First-principles data

interstitial oxygen in amorphous InGaZnO$_4$, at a site where it rests at charge 0 as a peroxide ion, with O bonded to In at 2.15 Å, Ga at 2.20 Å, In at 2.30 Å, and O bonded to Ga at 1.95 Å, Zn at 2.13 Å by HISS (remark: a learned potential made the glass; not checked against measurements, and a related check on crystals missed; a single hole may be bound too weakly; one site in one model; includes a lasting rearrangement of the glass) -> effective correlation energy U -2.04 eV